crystal  case  functional  remark  core-level C 1s binding-energy shift (relative to C bonded to H, O and C in gaseous benzaldehyde) [eV]
amorphous SiO<sub>2</sub> with a surface Si-CH<sub>3</sub> density of 4.1 nm⁻²  C atom (in a molecule with no bond to the surface; bonded to H, O and C) of intact adsorbed benzaldehyde, at a coverage of 0.69/nm²  HSE06 ΔSCF on r²SCAN+rVV10 geometries  not checked against measurements; one small patch, and a learned potential made the glass; at best metastable, as a reacted form is lower  -1.23